Calculated properties

a-InGaZnO4 cooled at a rate of 3 × 10¹² K/s, O atom (bonded to 1 In, 1 Ga and 1 Zn; 3.04 Å from the defect) at an O vacancy (charge 0; the missing O was bonded to 1 In, 1 Ga and 2 Zn; nearest metals Ga at 1.6 Å, Zn at 1.9 Å, Zn at 2.5 Å, In at 2.5 Å and Ga at 3.5 Å) by r²SCAN (remark: not checked against measurements; a learned potential made the glass; with the core hole its sign may differ) -> O 1s binding energy shift in the initial-state approximation, relative to the O mean in the pristine film 0.51 eV, change in the atom's initial-state O 1s binding energy on introducing the defect 0.20 eV